Computed values

r2SCAN predicts that Al1 Mg1 Nb1 O6 Sr1 [No. 216] (remark: doubtful: the cell and its end members may not have kept one structure) has a formation energy referenced to the Fm-3m phases of Sr2AlNbO6 and Mg2AlNbO6 of 11.13 meV per atom.